Formula, Symmetry, Method, Result
LaZn4Ge3, #123, DFT-r2SCAN, La 5d orbital occupancy per atom 2.3; La 5d-band center vs. EF (occupied states) -3.40 eV; La 4f orbital occupancy per atom 0.3; La 4f-band center vs. EF (occupied states) -1.62 eV; Zn 3d orbital occupancy per atom 10; Zn 3d-band center vs. EF (occupied states) -8.16 eV
RhPd8Zn2, #12, DFT-r2SCAN, Rh 4d orbital occupancy per atom 8.4; Rh 4d-band center vs. EF (occupied states) -2.25 eV; Pd 4d orbital occupancy per atom 9.4; Pd 4d-band center vs. EF (occupied states) -2.66 eV; Zn 3d orbital occupancy per atom 10; Zn 3d-band center vs. EF (occupied states) -6.95 eV
La2GaAl2Si, P-6m2, DFT-r2SCAN, Ga 4p orbital occupancy per atom 2.4; Ga 4p-band center vs. EF (occupied states) -2.08 eV; Al 3p orbital occupancy per atom 2.1; Al 3p-band center vs. EF (occupied states) -2.71 eV; Si 3p orbital occupancy per atom 3.0; Si 3p-band center vs. EF (occupied states) -2.87 eV
Ba4AgGa, #123, r2SCAN+rVV10, Ga 4p orbital occupancy per atom 2.9; Ga 4p-band center vs. EF (occupied states) -1.01 eV
EuCo3O6, #12, r2SCAN+U, O 2p orbital occupancy per atom 4.9; O 2p-band center vs. EF (occupied states) -3.45 eV
TlNpSbO6, Imma, r2SCAN+U, Np 5f orbital occupancy per atom 3.5; occupied Np 5f band center relative to the valence band maximum -1.50 eV; Sb 5s orbital occupancy per atom 0.7; occupied Sb 5s band center relative to the valence band maximum -7.99 eV; Sb 5p orbital occupancy per atom 1.0; occupied Sb 5p band center relative to the valence band maximum -4.60 eV
La5Ru2Ag2, Cmce, DFT-r2SCAN, Ag 4d orbital occupancy per atom 9.7; Ag 4d-band center vs. EF (occupied states) -5.19 eV
ordered CaCu2Ge0.5Si1.5, #115, DFT-r2SCAN, Si 3p orbital occupancy per atom 3.5; Si 3p-band center vs. EF (occupied states) -3.04 eV